*C2H2 → *CHC + *H over Ir(100) | rev-vdW-DF2 (remark: this method missed its lab check) | activation barrier relative to the adsorbed reactant 0.94 eV | saddle-point energy with respect to the gaseous reactant -2.77 eV
gaseous NO, name: nitric oxide | binary-encounter-Bethe (BEB) theory on G0W0 levels//ωB97X-D3(BJ) (remark: not checked against measurements) | σ_ion (total, electron impact, 70 eV) 2.81 Å² | σ_ion (total, electron impact, 100 eV) 2.94 Å² | σ_ion (total, electron impact, 200 eV) 2.59 Å² | σ_ion (total, electron impact, 500 eV) 1.65 Å² | σ_ion (total, electron impact, 1000 eV) 1.03 Å²
amorphous In-Zn oxide (In:Zn = 1:3), O atom (bonded to 2 In and 2 Zn; 3.07 Å from the defect) at interstitial H (charge -1; as H on metal; nearest metals Zn at 1.6 Å, In at 1.9 Å, Zn at 2.4 Å, Zn at 3.1 Å and Zn at 3.4 Å) | r2SCAN (remark: such values missed their lab check; a learned potential made the glass; usually not the lowest form at this charge) | oxygen-17 quadrupolar coupling C_Q -3.70 MHz | EFG tensor asymmetry 0.64
amorphous Ga-Zn oxide (Ga:Zn = 1:5), Ga atom (with a share of the trapped electrons; neighbours O at 1.83, 1.88 and 1.97 Å; nearest metal Ga at 2.42 Å; 1.53 Å from the defect) at an O vacancy (charge 0; the missing O was bonded to 2 Ga and 1 Zn; nearest metals Ga at 1.3 Å, Ga at 1.5 Å, Zn at 2.6 Å, Zn at 3.1 Å and Zn at 3.1 Å) | LAK ΔSCF on r²SCAN geometries (remark: not checked against measurements; a learned potential made the glass) | Ga 2p core-level binding energy shift relative to the Ga average in the defect-free film -0.49 eV
the aqueous cleavage of the Si-O bond of SiF3-OPO(OH)2 (a cluster model of phosphosilicate glass) by HF2⁻, 3 further explicit waters, etchant at 1 mol/L, associative path | ωB97M-V/SMD//B3LYP-D4 (remark: this method missed its lab check) | ΔG(separated reactants → reactant complex) at 25 °C -22.2 kJ/mol
hydroxylated monoclinic ZrO2(-111) surface (4.5 bridging OH/nm²), Cl atom (bonded to Si; accepting an H bond from O) of intact adsorbed Si2Cl6, adsorbate coverage of 0.75 per nm² | r²SCAN on r²SCAN+rVV10 geometries (remark: partly dissociated, with a bond stretched by over 18%; a bond of the surface opens) | Bader charge on Cl in the ground state -0.74 e | final-state partial charge on Cl from Bader analysis, including the charge of the core hole -0.03 e | core-hole-induced increase in the adsorbate's Bader electron count (overestimates CT) 0.16
formation of adsorbed 1,5-cyclooctadiene and O* from cyclo[CH(O)CH2CH2CHCHCH2CH2CH]* on Pt(111), cod: 1,5-cyclooctadiene | rev-vdW-DF2 | breaking O-C bond distance at the TS 2.06 Å | rigid-slab imaginary frequency at the first-order saddle point, given as a positive number 413 cm⁻¹ | total net Bader charge of the adsorbed species in the TS geometry -0.36 e | zero-point energy correction to the forward activation energy 0.00 eV
first-order saddle point on the gas-phase protolysis pathway from SiH2INH2 + NH3 to SiH2(NH2)2 + HI, reaction step 1 of 2 on the singlet potential energy surface | ωB97X-D3(BJ) | length of the Si–I bond that is cleaved in the reaction 2.78 Å | Mayer bond index of the Si-I bond that the reaction cleaves 0.68 | length of the H–N bond that is cleaved in the reaction 1.02 Å | Mayer bond index of the H-N bond that the reaction cleaves 0.94 | r_Si–N (bond formed during the reaction) 1.96 Å | bond order (Mayer) of the Si–N bond formed on going from reactants to products 0.68
orthorhombic TaIr in Pmma | PBEsol (remark: not checked against measurements; the lattice has imaginary phonons at 295 K in one or more functionals) | (ħω_p,a)² 20.7 eV² | squared Drude plasma frequency (ħω_p)² along b 40.5 eV² | square of the intraband plasma energy along the c axis 30.0 eV²
aqueous conversion of [Sn(C2H7NO)(OH)(H2O)]⁺ (distorted seesaw, singlet, ligand bound by 1 alcohol OH and 1 amine N, protonated at coordinated alcohol O) to [Sn(C2H7NO)(OH)]⁺ (trigonal pyramidal, singlet, ligand bound by 1 alcohol OH and 1 amine N, protonated at coordinated alcohol O), balanced by liquid water; ligand, in any protonation state: ethanolamine | PBE0-D3(BJ)/SMD//B3LYP-D4 with no outer waters (remark: not checked against measurements) | standard Gibbs energy change (ΔG°, 25 °C) 0.4 kJ/mol
interstitial H near the interface of Si3N4 on GaN(1-100), 1.3 Å into the amorphous Si3N4 from interface 2, bonded to 1 N at charge +1, bonded to 1 Si at charge -1 | TASK (remark: one site in one model; the H stays a proton, with its electrons on the stack's own atoms; its depth differs with its charge; the same calculation in HSE06 missed its lab check) | defect effective U parameter centered on charge state 0 -3.06 eV
non-crystalline In–Ga–Zn oxide with [In]:[Ga]:[Zn] = 2:3:1, In atom (bonded to 6 O; 3.78 Å from the defect) at an O vacancy with one H 2.9 Å away (charge -1; as H on metal; the missing O was bonded to 1 In and 2 Ga; the metals nearest to the vacant site are Ga at 1.4 Å, Ga at 1.6 Å, In at 2.2 Å, Ga at 2.8 Å and Ga at 3.5 Å) | LAK on r²SCAN geometries (remark: such values missed their lab check, which had only other elements; a learned potential made the glass; metals trap two of the electrons, and in HSE06 such forms are almost never as stable as charge +1) | C_Q(¹¹⁵In) -220 MHz
c-BN, Sn_B-Vac_B associate, in the lowest-energy configuration along its migration path | r2SCAN (remark: not checked against measurements) | min eig(P_ij), elastic dipole tensor, q = -2, E_F − E_VBM = 0 (positive for expansion) 19.0 eV | elastic dipole tensor, middle principal component, q = -2, E_F at VBM, positive if the defect expands the lattice 47.4 eV | elastic dipole tensor, max. principal value (q = -2, E_F at VBM, > 0 for expansion) 58.4 eV
B1-phase AlN with Li occupying 16.7% and P occupying 16.7% of cation sites, fully relaxed, single Al32Li8P8N48 SQS | r2SCAN (remark: the same calculation in r2SCAN+rVV10 missed its lab check) | energy relative to the wurtzite phase 217.9 meV per formula unit
an extra Co atom in amorphous SrTiO3, charge +2, mean over cells | r2SCAN (remark: not checked against measurements; a learned potential made the glass) | ΔE‡ for 10 Å migration from the lowest-energy site 2.08 eV
diffusion of the interstitial H along the coincidence interface of Si-terminated CoSi2(111) with N-terminated WC-type TaN(0001), near-coincidence 7:12 cell, rotated through 10.9°, TaN layer under -2.2% and -2.2% in-plane strain | r2SCAN (remark: this method missed its lab check; an idealized interface; a lower structure may exist; the clean interface may be only metastable) | energy barrier to migration along [-101] 1.20 eV | energy barrier to migration along [1-21] 1.20 eV | lowest-direction migration energy relative to bulk 0.99 eV | migration barrier in the easiest direction minus the bulk's, plus the segregation energy 0.08 eV